DFT results

[HSEsol] Hf2ZrIr6Pt3 (C2/m), +0.75% biaxial strain in the (001) plane: calculated band gap = 0.00 eV
[DFT-HSE06] trigonal MgCdHg2Te4 (#156): calculated band gap = 0.79 eV
[rSCAN] tetragonal TiNb2Pt (#131): calculated band gap = 0.00 eV
[r²SCANh] rhombohedral thallium hexafluoroarsenate (#148), (11-20) biaxial strain, ε = +3%: calculated band gap = 6.34 eV
[DFT-HSE06] Cd4SSe2Te (P4/mmm): calculated band gap = 0.00 eV
[DFT-r2SCAN] Sc3Ti3W2Zn4 (I4/mmm): calculated band gap = 0.00 eV
[DFT (LDA)] rhombohedral Sn2Zn3SeTe4 (#166): calculated band gap = 0.00 eV
[DFT-PBEsol] tetragonal Hf2NbBi (#123): calculated band gap = 0.00 eV